Simulation summary

* chalcopyrite-type CuPN2, Sn_P, 1 in every 10 substituted: r2SCAN+D3(BJ)-ATM total spin moment ms of the cell 1 μ_B, maximum local spin moment 0.107 μ_B
* orthorhombic Pb3RuO6 (Cmc2_1, No. 36): rVV10 a 9.531 Å, unit-cell parameter b 12.56 Å, cell parameter along the c axis 6.134 Å
* cubic V2HfO7 (Pa-3, No. 205), As_O (next to 2 V), 1 in every 28 substituted: DD-r2SCANH calculated widest gap in the density of states around EF 1.702 eV, calculated energy separation between the highest filled and lowest empty states 0.000 eV, total spin moment ms of the cell 1 μ_B, maximum local spin moment 0.490 μ_B
* GaAlSeS (P3m1), sheet, 1 layer: HSE06+D3 calculated Eg (direct) 3.488 eV, directional harmonic mean hole mass ⟨1/mh*⟩⁻¹ 0.268 m0